| Compound | Space group | Case | Method | Remark | Lowest optical phonon frequency at Γ (imaginary shown as negative) [cm⁻¹] |
|---|---|---|---|---|---|
| Al<sub>8</sub>Sn | No. 139 | - | HSE | - | 66.66 |
| Nb2Pd2GeSi | Pmc21 | - | GGA-PBEsol | - | 98.36 |
| Al4ZrTiO10 | Amm2 | - | SevenNet-l3i5 (machine-learned potential) | - | -66.58 |
| Cs<sub>3</sub>K<sub>2</sub>AuBi<sub>2</sub> | No. 166 | - | PET-OMat-S (machine-learned potential) | - | 27.47 |
| Sc4AlN5 | I4/m | - | MACE-MPA-0 (machine-learned potential) | - | 102.2 |
| Y<sub>3</sub>TaS<sub>7</sub> | No. 63 | - | MACE-MPA-0 (machine-learned potential) | - | -70.30 |
| C<sub>28</sub>H<sub>30</sub>O<sub>2</sub>S<sub>2</sub> | No. 2 | - | rVV10 | - | 38.24 |
| NiPdGe<sub>2</sub> | No. 11 | - | GGA-PBEsol | - | 97.13 |
| Cs<sub>2</sub>SnCl<sub>4</sub>I<sub>2</sub> | No. 139 | - | MACE-MPA-0 (machine-learned potential) | - | -25.07 |
| Mg<sub>2</sub>BeCd<sub>3</sub>Te<sub>6</sub> | No. 156 | - | PET-MAD-S 1.6 (machine-learned potential) | - | 17.41 |
| IrCuC<sub>4</sub> | No. 65 | - | HSE | - | 105.5 |
| TiIn<sub>7</sub> | No. 225 | - | SevenNet-l3i5 (machine-learned potential) | - | 25.75 |
| Hf<sub>2</sub>Nb<sub>2</sub>Ge<sub>3</sub> | No. 166 | - | MACE-MPA-0 (machine-learned potential) | - | 79.84 |
| NiCo6In | P4/mmm | - | LDA | - | 98.19 |
| Co<sub>3</sub>AgCu<sub>3</sub> | No. 44 | - | PET-OMat-S (machine-learned potential) | - | 69.33 |
| Zr<sub>4</sub>HfAlN<sub>6</sub> | No. 12 | - | PET-OMat-S (machine-learned potential) | - | 123.1 |
| In<sub>2</sub>CS | No. 115 | - | PET-OMat-S (machine-learned potential) | - | 96.84 |
| BaBi<sub>2</sub> | No. 12 | - | MACE-MPA-0 (machine-learned potential) | - | 27.07 |
| C<sub>4</sub>H<sub>5</sub>N<sub>3</sub>Se | No. 2 | pressure: 4.5 GPa | PET-OMat-S+D3(BJ) (machine-learned potential) | - | 88.60 |
| CsNbO<sub>3</sub> | No. 99 | - | SevenNet-l3i5 (machine-learned potential) | - | 74.79 |
| WSb<sub>4</sub> | No. 15 | - | GGA-PBEsol | - | 52.27 |
| TiW<sub>2</sub>Al<sub>2</sub> | No. 127 | - | GGA-PBEsol | - | 75.10 |
| Ag<sub>2</sub>TiWO<sub>6</sub> | No. 146 | - | CHGNet 0.3.0+D3(BJ) (machine-learned potential) | - | 56.64 |
| MgZn3STe3 | R3m | - | GGA-PBEsol | - | 28.77 |
| Ba<sub>2</sub>Ag<sub>4</sub>InSn<sub>3</sub> | No. 115 | - | HSE | - | 27.63 |
| NaLiNb<sub>2</sub>S<sub>4</sub> | No. 164 | - | r²SCAN | - | 57.83 |
| Zr<sub>2</sub>HgAl | No. 123 | - | LDA | - | 98.86 |
| Sc<sub>2</sub>Ni<sub>11</sub>AuIn<sub>2</sub> | No. 139 | - | PET-OMat-S (machine-learned potential) | - | 79.04 |
| ScNbNi<sub>4</sub>Al<sub>2</sub> | No. 187 | - | GGA-PBEsol | - | 115.2 |
| V<sub>5</sub>RuSi<sub>2</sub> | No. 115 | - | GGA-PBEsol | - | 198.1 |
| Cd<sub>3</sub>SbI<sub>3</sub> | No. 221 | - | GGA-PBEsol | - | 19.97 |
| K<sub>3</sub>OsS<sub>4</sub> | No. 139 | - | MACE-MPA-0 (machine-learned potential) | doubtful: it relaxed to a cell whose proportions differ from the given one's by over 8% | -53.77 |